r²SCAN run on HfB2 in P6/mmm, C migration by the interstitial mechanism, at the highest saddle for diffusion within the (001) plane, C next to 2 B, host B displaced off the lattice sites finished: shortest C-B interatomic distance = 1.40 angstrom, d(C–V_B) with the vacancy at the nearest ideal B site = 0.78 angstrom, site-to-site distance d for the C jump = 1.03 angstrom